DFT results

We ran DFT (PBEsol) on La4CSeS2 (space group P2/m, No. 10) and found that its calculated VBM–CBM gap is 0.00 eV.

We ran DFT (PBEsol) on Cs2Mg2PAs (space group P4mm) and found that its single-crystal elastic constant C33 is 23.05 GPa, its single-crystal elastic constant C44 is 13.87 GPa, its isotropic Poisson ratio (VRH) is 0.184, its vL (polycrystal) is 3.362 km/s, its shear sound speed (polycrystalline) is 2.093 km/s and its Debye temperature from elastic constants is 223.1 K.

When Pd7In (space group I4/mmm, No. 139) (ε_[100] = +2%, uniaxial) is calculated with GFN1-xTB (tight binding), the frequency of the lowest Γ-point optical mode (negative values denote imaginary frequencies) is 72.55 cm^-1.

When MgInGa4S8 (space group F-43m, No. 216) is calculated with MS-PBEl, the volume per atom is 20.4 Å^3/atom.

We ran PET-OMAD-S (machine-learned potential) on Ir2SbAsSe2 (space group P21) (-1.5% uniaxial strain along [001]) and found that its strain energy Es is 3.433 meV/atom and its uniaxial stress (tension positive) is -3.948 GPa.

We ran DFT (PBEsol) on Ca2La4PdPt5 (space group I4/mmm, No. 139) and found that its formation energy per atom is -0.91 eV per atom.

When MnRuAs4 (space group P2/m, No. 10) is calculated with PBEsol+SOC, the D(E) averaged from about 0.2 eV below to about 0.2 eV above EF is 0.314 states/eV per atom, the largest single-site spin moment (m_max) is 1.085 μB and the largest absolute orbital contribution to an atom's magnetic moment is 0.029 μB.

Measurements on unstrained GaSb (F-43m) find a density of 5.61 g/cm³ (300 K). We ran r2SCAN meta-GGA on gallium antimonide (GaSb) (biaxially strained by +3% in the (110) plane) and found that its theoretical density is 5.269 g/cm^3, its avg. NN distance rNN is 2.678 angstrom, its shortest Ga–X distance (X in the first shell) is 2.678 angstrom, its longest Ga bond length in the first coordination shell is 2.717 angstrom and its out-of-plane strain ε⊥ for the (110) orientation is -1.323 %.

We ran HSE06 hybrid DFT on BaPt2Li4 (space group I4/mmm, No. 139) and found that its formation energy per atom is -0.38 eV per atom.

We ran MACE-MPA-0 (machine-learned potential) on Pt2RhAl (space group P4/mmm, No. 123) and found that its volume per atom is 14.7 Å^3/atom.

When tin monoxide (SnO) (space group Pmn21, No. 31) (+2% equibiaxial strain in (001), other strain components zero) is calculated with rVV10, the strain energy Es is 3.316 meV/atom and the average in-plane stress (tensile positive) is 1.269 GPa.

When LaGaAl (space group P63/mmc) is calculated with vdW-DF-cx, the volume per atom is 24.2 Å^3/atom.